DFT results

crystal & space group & case & theory & remark & result \\
\hline
VTiNbS$_6$ & #8 & -2.25% uniaxial strain along [010] & TM & - & magnetic moment per atom 0.21 μB per atom \\
Ba$_4$PbSeI$_2$ & #10 & - & PET-OMat-S+D3(BJ) (machine-learned potential) & - & G$_H$ 10.42 GPa; Young's modulus (Voigt–Reuss–Hill average) 26.65 GPa; isotropic Poisson ratio (VRH) 0.278; isotropic aggregate V$_P$ 2.541 km s⁻¹; transverse elastic wave velocity in the polycrystal 1.408 km s⁻¹; Θ$_D$ (elastic) 133.3 K \\
Re$_4$Fe$_2$CoNi$_3$ & #99 & - & GGA-PBEsol & - & density ρ 14.89 g/cm³; average nearest-neighbor distance 2.493 Å; cell parameter a 3.047 Å; unit-cell parameter c 13.11 Å; Co-site bond length averaged over the 14 nearest neighbours 2.642 Å \\
Pb$_2$MgGeS$_4$ & #25 & - & HSEsol & - & calculated bandgap 0.43 eV \\
C$_{20}$H$_{12}$Cl$_2$N$_4$O$_4$ & #9 & - & DSH & - & calculated bandgap 3.69 eV \\
ScInS$_2$ & #160 & - & SevenNet-l3i5 (machine-learned potential) & - & lowest optical phonon frequency at Γ (imaginary shown as negative) 22.47 1/cm \\
Hf2PtS2Se4 & Cm & +1% uniaxial strain along [001] & r2SCAN+D3(BJ) & - & average volume per atom 23.3 Å³/atom \\
BaCaTa2O6 & P4/mmm & - & MACE-MPA-0 (machine-learned potential) & - & lowest optical phonon frequency at Γ (imaginary shown as negative) -112.6 1/cm \\
Pb$_2$Hg$_2$SeTe$_3$ & #115 & - & HSE & - & density ρ 6.734 g/cm³; average nearest-neighbor distance 2.910 Å; cell parameter a 4.688 Å; unit-cell parameter c 14.33 Å; Hg-site bond length averaged over the 4 nearest neighbours 2.791 Å \\
W$_2$Mo$_8$AlNi & #2 & - & HISS+SOC & - & D(E) averaged from about 0.4 eV below to about 0.4 eV above E$_F$ 0.522 states/eV per atom \\
C$_4$H$_5$ClN$_2$O$_4$ & #14 & at 4.5 GPa & HSE06+D3 & - & conduction-band effective mass 2.37 m0 \\
CaPdGe & P21/c & on the lattice of CaPdSi & GGA-PBEsol & - & bulk modulus B$_0$ 86 GPa \\
C5H10N2Se2 & C2/c & - & rVV10 & - & reciprocal of the direction-averaged inverse hole effective mass 2.218 m0; G$_H$ 5.31 GPa; Young's modulus (Voigt–Reuss–Hill average) 14.22 GPa; isotropic Poisson ratio (VRH) 0.339 \\
Li3N & P6/mmm & - & WC & - & median optical transition energy E$_{med}$ 3.396 eV; E − E(Pm-3m) -12.71 meV atom⁻¹ \\
LiIn$_7$ & #225 & - & SevenNet-l3i5 (machine-learned potential) & without LO-TO splitting & highest optical phonon frequency at Γ 144 1/cm \\
BaGeBr$_6$ & #225 & - & GW (G0W0 from r2SCAN) & - & calculated bandgap 3.27 eV \\